Simulation summary

HSE06-D3(BJ)//r2SCAN+rVV10 with a ωB97M-V cluster correction run on amorphous SiO2 with 4.1 Si-CH3 per nm², etch step (*O)2Si(CH3)2 + HF(g) + H2O(g) → (*O)2SiF(CH3) + CH4(g) + H2O(g) (HF replacing CH3, with H2O as the proton's relay), at the Si that starts bonded to O at 1.64, O at 1.65, C at 1.84 and C at 1.85 Å, whose 1.85 Å bond breaks, 1.45 nm² cell (remark: r2SCAN+rVV10 missed its lab check on barriers; may include the release of crowding strain; one patch of a glass that a learned potential made; one site of one small amorphous model) finished: activation barrier relative to the adsorbed reactants = 2.19 eV, relative TS energy (separated reactants = 0) = 1.28 eV, reverse barrier from the adsorbed products = 3.34 eV